Formula	Symmetry	System	Theory	Remark	Formation energy [eV/atom]	lab value
Bi2SnZn	Pmmn, orthorhombic	-	MACE-MPA-0 (machine-learned potential)	-	0.1	-
Fe3TlCd2	P4/mmm	-	HSE06 hybrid DFT	doubtful: it includes the strain energy of another functional's geometry	0.4	-
Cr5Mn	Cmmm, orthorhombic	-	SevenNet-l3i5 (machine-learned potential)	-	0.0	-
ZrCdCu2Te4	Aem2, orthorhombic	-	DFT-LDA	doubtful: it includes the strain energy of another functional's geometry	-0.2	-
CdNb2Ti	P42/mmc, tetragonal	-	DFT (PBEsol)	-	0.1	-
Ga3Pt5	Pbam, orthorhombic	-	PET-OMAD-S (machine-learned potential)	-	-0.6	-
Ni4VHf3	P4/mmm, tetragonal	-	DFT (PBEsol)	-	-0.3	-
B3AsSb2	Cm, monoclinic	-	AM05	doubtful: it includes the strain energy of another functional's geometry	0.6	-
americium dioxide	P42/mnm, tetragonal	-	DFT (PBEsol)	-	-3.0	AmO2 (fluorite, Fm-3m): formation enthalpy = -932 kJ/mol, or -3.22 eV/atom
CaMgZn2Se4	Imm2	-	DFT (PBEsol)	-	-1.0	-
Fe3LiC	Pm-3m, cubic	-	RPA@PBEsol	doubtful: it includes the strain energy of another functional's geometry	0.2	-
Al4InAsPSb3	P1, triclinic	P1 configuration, 60% heteroatomic pairs	MS1	-	-0.3	-
Nb4Ta5	Fmmm, orthorhombic	-	DFT (PBEsol)	-	0.0	-
Mg2ZnCdO4	P-1	-	DFT (PBEsol)	-	-1.9	-
BiBr2I	P63/mmc, hexagonal	-	r2SCAN meta-GGA	-	-0.3	-
VTaNb2Ge4Sb4	I4mm, tetragonal	-	r2SCAN meta-GGA	-	-0.3	-
Sn3SiO	Cmcm	-	DFT (PBEsol)	-	-0.2	-
Cd6S5Se	P31m, trigonal	-	DFT (PBEsol)	-	-0.6	-
CaPb2Te3	Immm	-	r2SCAN meta-GGA	-	-1.0	-
Sn2NiCo	P21/m, monoclinic	-	DFT (PBEsol)	-	0.0	-
L12 Pt3Ti	Pm-3m, cubic	-	DFT-LDA	-	-0.9	-
ZnIn4P4Te	R3m	-	SCAN	doubtful: it includes the strain energy of another functional's geometry	-0.4	-
1T-titanium(IV) sulfide	-	-	rev-vdW-DF2	-	-1.5	formation enthalpy = -407.1 kJ/mol (hexagonal, 298 K)
HfZrNbSe6	P3m1	-	DFT (PBEsol)	-	-0.8	-
Zn2SnSiO6	R3	-	HSE06 hybrid DFT	-	-1.9	-
Mn2Fe3Pt2Pd	Pmm2	-	DFT (PBEsol)	not the ground state	0.0	-
BiAg3Ca3P2	P-6, hexagonal	-	PET-MAD-S 1.6 (machine-learned potential)	-	-0.8	-
Ru2SrGeAs	Fmm2, orthorhombic	Fmm2 ordering	rSCAN	doubtful: it includes the strain energy of another functional's geometry	-0.7	-
magnesium gallate	R3m, rhombohedral	-	MS1	-	-2.2	-
Pd2ZrMg	Cmmm, orthorhombic	-	r2SCAN meta-GGA	-	-0.7	-
Sn2Mo3S3Se7	P3m1, trigonal	-	r2SCAN+rVV10	-	-0.4	-
MgCd2Sn2Te5	R-3m	-	SevenNet-l3i5 (machine-learned potential)	-	-0.4	-